Calculated properties

Cu2N2ICl [Pmn21]; DFT-r2SCAN; mass that the first step takes up as O2 2.3 %
Na2CdTiS4 [P2/c]; r²SCAN+rVV10; mass that the first step takes up as O2 9.6 %
rhombohedral CdCN₂ [R3m]; r²SCAN+rVV10; mass that the first step takes up as O2 31.5 %
CdGe2P2 [P1]; DFT-r2SCAN; mass that the first step takes up as O2 17.5 %
monoclinic SeS [C2]; r²SCAN+rVV10; mass that the first step takes up as O2 28.8 %
monoclinic PbSnS₃ [C2/m]; r²SCAN+rVV10; mass that the first step takes up as O2 22.7 %
enargite Cu₃AsS₄; DFT-r2SCAN; mass that the first step takes up as O2 12.2 %
tetragonal HgSeS₂ [P4̄2₁m]; r²SCAN+rVV10; mass that the first step takes up as O2 18.6 %
CuN2I [Pmn21]; DFT-r2SCAN; mass that the first step takes up as O2 1.5 %
AgAuSe3 [P21/m]; r²SCAN+rVV10; mass that the first step takes up as O2 5.9 %
orthorhombic Ag₂CuAsS₄ [Pmn2₁]; DFT-r2SCAN; mass that the first step takes up as O2 1.3 %
tetragonal ErPt₂Au [P4/mmm]; DFT-r2SCAN; mass that the first step takes up as O2 0.4 %
monoclinic Se₄S₅ [C2]; r²SCAN+rVV10; mass that the first step takes up as O2 33.6 %
ZnGeN2 [P-4m2]; DFT-r2SCAN; mass that the first step takes up as O2 28.9 %